Simulation summary

Within PBEsol, CdMg2ZnS3Se (space group Cm) is found to have a heat of formation of -1.01 eV per atom. Within PBE, neutral Rb on the Au site (Rb_Au) in Rb₃AuO₂ (space group R3̄c, #167) (supercell size: 24 atoms) is found to have an average outward relaxation of the first-neighbor shell around the defect of 0.178 Å and a maximum host-atom displacement Δr_max of 0.676 Å. A neutral vacant S site (Vac_S) (site 3 of 3) in ordered Cd₀.₂Hg₀.₈S (space group I4̄m2, #119) (supercell size: 30 atoms) was studied in HSEsol, where its calculated widest DOS gap near the Fermi level EF equals 1.370 eV and its calculated HOMO-LUMO energy gap ΔEHL equals 1.370 eV. A neutral Ga vacancy in InGaPSb (space group R3m) (under -0.75% of biaxial strain in the (0001) plane (on the ordered crystal's own axes), 28-atom cell, from the pure elements) was studied in revTPSS (remark: doubtful: it includes the strain energy of another functional's geometry), where its defect formation energy equals 1.90 eV. The (10-11) surface of BaCd2Sb2 (space group P-3m1) (3.7 Å film) was studied in PBEsol, where its VBM depth below vacuum equals 3.96 eV. Within WC, a neutral vacant Al site (Vac_Al) in In₃AlP₃As (space group R3m, #160) (supercell size: 32 atoms) (remark: doubtful: the moment doesn't fit the electron count, so bands are partly filled on this k-mesh) is found to have a net spin magnetisation per cell of 1.876 μ_B and a max. atomic spin moment ms of 0.297 μ_B. Within PBE, a P substitutional on Si (P_Si) (site 2 of 9) in ordered Ge₀.₂₅Si₀.₇₅ (space group Pm, #6) (1-in-18 replacement) is found to have a calculated HOMO-LUMO energy gap ΔEHL of 0.000 eV and a calculated widest DOS gap near the Fermi level EF of 0.204 eV. S substituting for N (site 2 of 2) in YSc2N3 (space group C2/m) (1 in 15) was studied in MACE-MPA-0 (machine-learned potential), where its substitutional energy equals 0.23 eV. Within PBEsol, the MnP-type PtGe (010) surface (space group Pnma, #62) (3.7 Å thick film) is found to have a D(E) averaged from about 0.2 eV below to about 0.2 eV above EF of 0.304 states/eV per atom. CoNiGeSi (space group Pmc2₁, #26) was studied in r²SCAN, where its D(E) averaged from about 0.2 eV below to about 0.2 eV above EF equals 0.323 states/eV per atom. The (100) surface of Fe2As (space group P4/nmm) (8.9 Å film) was studied in r²SCAN, where its D(E) averaged from about 0.2 eV below to about 0.2 eV above EF equals 0.804 states/eV per atom, its spin polarisation in the vicinity of the Fermi level equals -28.52 % and its max. atomic spin moment ms equals 2.790 μ_B. Within rSCAN, the neutral N self-interstitial (Nᵢ) in TiCrN₂ (space group P4/mmm, #123) (32-atom supercell, elemental reference states) (remark: doubtful: it includes the strain energy of another functional's geometry) is found to have a defect formation energy of 5.92 eV. Within PBE+D3, BaSrF2Cl2 (space group Imma) is found to have a me* of 0.58 m0. A P substitutional on Se (P_Se) in SiSe₂ (space group C2/c, #15) (1-in-24 replacement) was studied in rev-vdW-DF2, where its net spin magnetisation per cell equals 1 μ_B and its max. atomic spin moment ms equals 0.281 μ_B. Within PBE, a C substitutional on N (C_N) (next to 3 Al and 3 Y) in Y₂ScAlN₄ (space group R3m, #160) (1-in-16 replacement) is found to have a net spin magnetisation per cell of 0.969 μ_B and a max. atomic spin moment ms of 0.259 μ_B. the epsilon-Ag₃Sn (100) surface (space group Pmmn, #59) (9.5 Å thick film) was studied in WC, where its D(E) averaged from about 0.2 eV below to about 0.2 eV above EF equals 0.270 states/eV per atom. Ga₄Al₃BN₄As₄ (space group P3m1, #156) was studied in WC, where its D(E) averaged from about 0.4 eV below to about 0.4 eV above EF equals 0.121 states/eV per atom. A neutral vacant N site (Vac_N) (site 1 of 4) in AlBN₂ (space group R3m, #160) (supercell size: 32 atoms) was studied in PBE, where its net spin magnetisation per cell equals 0.906 μ_B and its max. atomic spin moment ms equals 0.038 μ_B. Within HSE06@PBE, Ge2N2O (space group Imm2) is found to have a calculated bandgap of 3.72 eV. Within PBEsol, a slab cut parallel to the (001) plane of Co₂Ni₂Cu (roughly 12 angstroms thick, using the ordered phase's crystallographic axes, outermost cobalt atoms replaced by iridium) is found to have a WF of 5.48 eV. A sheet of HfSSe (space group P-3m1) (3 layers) was studied in PBE (remark: doubtful), where its VBM depth below vacuum equals 5.86 eV. The (110) surface of Mn2GaAl (space group Pmmm) (6.5 Å film) was studied in PBE, where its surface energy γ equals 1.51 J/m2. Within PBE, Pt substituting for Ru in RuNiSi4 (space group Cmmm) (under +3% of biaxial strain in the (110) plane ({100} on the underlying cubic axes), 1 in 4) is found to have a D(E) averaged from about 0.4 eV below to about 0.4 eV above EF of 0.285 states/eV per atom. NiAgCu₂ (space group P4mm, #99) was studied in PBEsol, where its single-crystal elastic constant C13 equals 155.2 GPa, its single-crystal elastic constant C33 equals 171.0 GPa, its single-crystal elastic constant C44 equals 93.60 GPa, its Poisson's ratio (Voigt–Reuss–Hill average) equals 0.370, its polycrystalline longitudinal elastic wave velocity vl equals 4.761 km s⁻¹ and its speed of sound (shear waves, polycrystal) equals 2.159 km s⁻¹. Within PBE+D3(BJ), a neutral Sn interstitial in Sn2CGe (space group P-4m2) (32-atom cell) is found to have a D(E) averaged from about 0.4 eV below to about 0.4 eV above EF of 0.236 states/eV per atom. Within WC, BaPbZrSnO₆ (space group F4̄3m, #216) (remark: doubtful) is found to have a hole effective mass mh* harmonically averaged over directions of 1.406 m0. Within PBE+D4, a freestanding sheet of BiBr₃ (space group C2/m, #12) (2L) is found to have a VBM depth below vacuum of 7.08 eV. Within PBE, the (100) surface of PbSiGe2 (space group Pmn21) (8.4 Å film) is found to have a VBM depth below vacuum of 4.60 eV. Within r²SCAN, N substituting for O (3-fold site) in SnSiO4 (space group Cmmm) (1 in 16) is found to have a net spin magnetisation per cell of 1 μ_B and a max. atomic spin moment ms of 0.580 μ_B. Within PBEsol, RhIrO₄ (space group Cmmm, #65) is found to have a cell volume per atom of 10.4 Å^3/atom. Within optB88-vdW, the (100) surface of MnP-type PdSi (space group Pnma) (11.1 Å film) is found to have a D(E) averaged from about 0.2 eV below to about 0.2 eV above EF of 0.425 states/eV per atom. Within PBE, Ti₃Pt₃Ge₂Si (space group P3m1, #156) is found to have a minimum optical phonon frequency ω_min at the Γ point (imaginary modes negative) of 69.04 cm^-1.